First-principles data

| Crystal | Space group | Functional | Result |
|---|---|---|---|
| Li$_{4}$MnW$_{3}$O$_{12}$ | #3 | r2SCAN+U | electron mass (along b) 2.0 m_e; electron mass (at 13° from [10−1]) 2.1 m_e; electron mass (at 14° from [101]) 4.8 m_e |
| RaBe$_{2}$As$_{2}$ | #139 | r²SCAN | electron mass (in the ab plane) 0.36 m_e; electron mass (along c) 2.1 m_e |
| Ba$_{3}$Sc$_{2}$Ge$_{4}$O$_{14}$ | #5 | r²SCAN | electron mass (at 27° from c) 0.52 m_e; electron mass (across that direction) 0.46 m_e |
| CaCo$_{2}$Mn$_{4}$O$_{12}$ | #1 | r2SCAN+U+rVV10 | electron mass (at 17° from the normal to the bc plane) 1.7 m_e; electron mass (at 13° from b) 1.9 m_e; electron mass (at 9° from [1−11]) 4.2 m_e |
| lanthanum tungsten nitride (LaWN$_{3}$) | #160 | r²SCAN | electron mass (in the ab plane) 0.54 m_e; electron mass (along c) 0.63 m_e |
| K$_{2}$UW$_{2}$O$_{10}$ | #62 | r²SCAN | electron mass (along b) 4.2 m_e; electron mass (along c) 28 m_e |
| C$_{15}$H$_{14}$N$_{2}$O$_{6}$ | #2 | r2SCAN+rVV10 | electron mass (along a) 2.3 m_e |
| Sr$_{5}$MnFe$_{4}$O$_{10}$ | #69 | r2SCAN+U | electron mass (along a) 0.21 m_e; electron mass (along b) 0.60 m_e; electron mass (along c) 0.66 m_e |
| RbTlIn$_{2}$Br$_{4}$ | #10 | r2SCAN+rVV10 | electron mass (along [101]) 0.28 m_e; electron mass (along b) 0.28 m_e; electron mass (along [10−1]) 1.0 m_e |
| Cu$_{3}$Ga$_{2}$(SeO$_{3}$)$_{6}$ | #14 | r²SCAN | electron mass (along c) 39 m_e |
| CeCd$_{3}$P$_{3}$ | #194 | r²SCAN | electron mass (in the ab plane) 6.5 m_e; electron mass (along c) 17 m_e |
| LaSbS$_{3}$ | #14 | r2SCAN+rVV10 | electron mass (along b) 0.81 m_e; electron mass (at 18° from the normal to the bc plane) 1.1 m_e; electron mass (at 18° from c) 3.1 m_e |
| SrAuF$_{6}$ | #12 | r²SCAN | electron mass (at 3° from the normal to the bc plane) 1.3 m_e; electron mass (at 3° from c) 2.2 m_e; electron mass (along b) 4.8 m_e |
| rhombohedral MgNiFe₄O₈ | R3m, No. 160 | r2SCAN+U | electron mass (in the ab plane) 1.9 m_e; electron mass (along c) 10 m_e |
| MoO(SO$_{4}$) | #2 | r2SCAN+U | electron mass (along [011]) 0.39 m_e |
| Ca$_{5}$MgBr$_{12}$ | #12 | r2SCAN+rVV10 | electron mass (along a) 0.80 m_e; electron mass (along b) 0.80 m_e; electron mass (normal to the ab plane) 13 m_e |
| C$_{12}$H$_{12}$O$_{3}$SeW | #2 | r2SCAN+rVV10 | electron mass (at 12° from the normal to the bc plane) 7.0 m_e; electron mass (at 9° from b) 8.1 m_e; electron mass (at 11° from the normal to the ab plane) 36 m_e |
| C$_{13}$H$_{12}$N$_{4}$O | #2 | r2SCAN+rVV10 | electron mass (at 8° from the normal to the ac plane) 1.8 m_e; electron mass (at 2° from [101]) 3.6 m_e; electron mass (at 25° from [10−1]) 42 m_e |
| Tl$_{2}$BaMo$_{2}$O$_{8}$ | #166 | r²SCAN | electron mass (in the ab plane) 2.6 m_e; electron mass (along c) 2.5 m_e |
| LaYNBr$_{3}$ | #12 | r2SCAN+rVV10 | electron mass (along b) 1.1 m_e; electron mass (at 8° from a) 1.4 m_e; electron mass (at 8° from the normal to the ab plane) 5.2 m_e |
| K$_{3}$InBi$_{2}$ | #72 | r2SCAN+rVV10 | electron mass (along a) 0.099 m_e; electron mass (along c) 0.10 m_e; electron mass (along b) 0.12 m_e |
| C$_{4}$H$_{2}$CdN$_{2}$O$_{2}$ | #15 | r2SCAN+rVV10 | electron mass (at 6° from [101]) 5.2 m_e; electron mass (along b) 16 m_e; electron mass (at 21° from [10−1]) 26 m_e |
| Rb$_{2}$Ag$_{2}$PdCl$_{6}$ | #12 | r2SCAN+rVV10 | electron mass (along b) 1.4 m_e; electron mass (along c) 11 m_e |
| Eu(H2PO4)2·H2O | P-1 | r2SCAN+rVV10 | electron mass (at 8° from a) 0.53 m_e; electron mass (at 11° from the normal to the ac plane) 0.55 m_e; electron mass (at 8° from the normal to the ab plane) 0.61 m_e |
| Cs$_{2}$SeS$_{4}$ | #12 | r2SCAN+rVV10 | electron mass (at 5° from c) 0.36 m_e; electron mass (at 5° from the normal to the bc plane) 0.95 m_e; electron mass (along b) 1.4 m_e |
| monoclinic Ba₂ScPaS₆ | P2₁/c, No. 14 | r2SCAN+rVV10 | electron mass (along b) 18 m_e; electron mass (at 5° from the normal to the bc plane) 21 m_e; electron mass (at 5° from c) 22 m_e |
| RbAuH | #65 | r2SCAN+rVV10 | electron mass (along b) 0.26 m_e; electron mass (along a) 0.48 m_e; electron mass (along c) 0.48 m_e |
| Sr5Si2P6 | Pbam | r2SCAN+rVV10 | electron mass (along c) 0.15 m_e; electron mass (along b) 0.60 m_e; electron mass (along a) 0.83 m_e |
| Rb$_{3}$Tm(BO$_{3}$)$_{2}$ | #164 | r²SCAN | electron mass (in the ab plane) 0.66 m_e; electron mass (along c) 0.42 m_e |
| SrCu$_{3}$O$_{4}$ | #65 | r²SCAN | electron mass (along a) 0.39 m_e; electron mass (along b) 3.8 m_e |
| TlRaIO$_{6}$ | #149 | r²SCAN | electron mass (in the ab plane) 0.40 m_e; electron mass (along c) 0.56 m_e |
| KPu(PO$_{4}$)$_{2}$ | #12 | r²SCAN | electron mass (along b) 29 m_e |